compound & system & method & remark & log10(reaction probability per collision from the gas) at 300 °C, site blocking by the layer ignored \\
\hline
Si3H8* → SiH3SiHSiH3* + H* on Cl-precovered Ni/Si-terminated NiSi(111) (6.9 Cl/nm²) & A = 1.16 nm² & harmonic transition-state theory on rev-vdW-DF2 & this method missed its lab check on clean surfaces' barriers; no saddle was found on the path & -8.6 \\